We ran PBEsol on Cs2SnI6 in Fm-3m (+1% uniaxial strain along [001]) and found that its D_calc is 4.932 g/cc, its average distance from each atom to its closest neighbor is 3.137 Å, its smallest first-neighbour distance of tin is 2.870 Å, its first-shell Sn bond distance (max.) is 2.874 Å and its average transverse strain is -0.397 %. When Mn2P2S3Se3 in R3 (+0.5% biaxial strain in the (0001) plane) is calculated with r2SCAN+rVV10, the magnetic moment is 0.00 Bohr magnetons per atom. When P1 Sb1 Si1 Zn1 in No. 160 is calculated with PBE+SOC, the calculated band gap is 0.00 eV. When a nanosheet of Bi2 Te3 is calculated with r2SCAN+D3(BJ), the E_vac − E_CBM is 4.24 eV.